Computed values

When La7InAl7ZrO24 (Cm) is calculated with r²SCANh, the net spin moment is 0.00 μB per atom.
When Ba2S3 (I41md) is measured, the density is 4.13 g/cm³ (single crystal, X-ray density, X-ray diffraction). When Ba2S3 (#109) is calculated with DFT-HSE06, the computed smallest direct gap is 2.63 eV, the computed band gap in the presence of spin-orbit coupling is 2.63 eV, the calculated density is 4.23 g/cm^3 and the ΔE vs. competing phases is 59 meV per atom.
We ran HSE06 without dispersion (on r²SCAN+rVV10's structures) on BiPbS2F (#129) (scheme: MBD-FI, parts: layers) and found that its exfoliation energy E_exf at the HSE06 level with no vdW term is 13.6 meV/Å².
When CoGaSn (F-43m) (temperature: 1600) is calculated with PET-MAD, by classical dynamics, the mean linear thermal expansion coefficient from 300 to 1600 K by molecular dynamics with a universal interatomic potential is 15.5 ppm/K.